We ran rev-vdW-DF2 on the band of the antisymmetric deformation of CH3 bonded to Si (6 modes per cell) at the reacting site after the step S-H* + SiMe3(NMe2) → S-SiMe3* + HNMe2 on sphalerite-type ZnS(110) with a 2:1 mix of molecular and dissociated (SH + H) H₂S, totaling one molecule per surface Zn (cell area 1.2 nm²) (remark: not checked against measurements; the product may have lower forms) and found that its IR intensity per cell with the field normal to the surface is 7.7 km/mol.

When the band of the antisymmetric Si-N stretch of NH bonded to two Si (mixed with the bend of NH bonded to two Si; 9 modes per cell) on β-Si3N4(0001) with 6.0 NH2 and 6.0 NH per nm² (1.5 nm² cell) is calculated with PBEsol (remark: not checked against measurements; rough, from few k-points), the IIR per cell (in-plane, x + y) is 2800 km/mol.

We ran PBEsol on the band of the antisymmetric Si-O stretch of O bonded to two Si (one mode per cell) at the reacting site before the step O-SiMe3* + WF6 → O-WF5* + SiMe3F (earlier: SiMe3(NMe2) binds at O-H and loses NMe2 as HNMe2) on hydroxylated (101) face of α-cristobalite SiO₂ with 4.9 OH nm⁻² present as single silanols (cell area 1.6 nm²) (remark: not checked against measurements) and found that its IR intensity per cell with the field normal to the surface is 380 km/mol.

We ran PBEsol on the band of the Hf-Cl stretch of Cl bonded to Hf (one mode per cell) at the reacting site after the step O-HfCl3* + H2O → O-HfCl2(OH)* + HCl (earlier: HfCl4 binds at O-H and loses Cl as HCl) on hydroxyl-covered monoclinic ZrO₂(1̄11) with 4.5 bridged OH groups per nm² (cell area 1.3 nm²) (remark: not checked against measurements; the product may have lower forms; less sure, as it couples to atoms that were held) and found that its IR intensity per cell with the field normal to the surface is 8.0 km/mol.

We ran rev-vdW-DF2 on the band of the scissor of CH2 bonded to two C (2 modes per cell) at the reacting site after the step Ru(EtCp)2 → C14H17Ru* + H* (Ru(EtCp)2 dissociates at a C-H bond of an ethyl's CH3) on bare Ir(111) (1.0 nm² cell) (remark: not checked against measurements; the product may have lower forms) and found that its IR intensity per cell with the field normal to the surface is 1.4 km/mol.

We ran r2SCAN+rVV10 on the band of the umbrella of CH3 bonded to Si (3 modes per cell) at the reacting site after the step Ge-H* + SiMe3(NMe2) → Ge-SiMe3* + HNMe2 on Ge(111) with a full monolayer of H in on-top sites (cell area 1.2 nm²) (remark: not checked against measurements; the product may have lower forms) and found that its IR intensity per cell with the field normal to the surface is 1.9 km/mol.

When the band of the C-H stretch of CH bonded to two C (4 modes per cell) at the reacting site after the step aniline → NHPh* + H* (aniline dissociates at a bond to H) on pristine Cu(111) (cell area 0.9 nm²) is calculated with r2SCAN+rVV10 (remark: not checked against measurements; the product may have lower forms), the IR intensity per cell with the field normal to the surface is 1.8 km/mol.

When the band of the Hf-N stretch of NH bonded to three Hf (mixed with the bend of NH bonded to three Hf; the higher in wavenumber of 2 such; one mode per cell) at the reacting site after the step N-H* + HfCl4 → N-HfCl3* + HCl on aminated monoclinic HfO₂(001) with 3.8 bridging NH₂ and 3.8 bridging OH per nm² (cell area 1.1 nm²) is calculated with rev-vdW-DF2 (remark: not checked against measurements; the product may have lower forms), the IR intensity per cell with the field normal to the surface is 8.8 km/mol.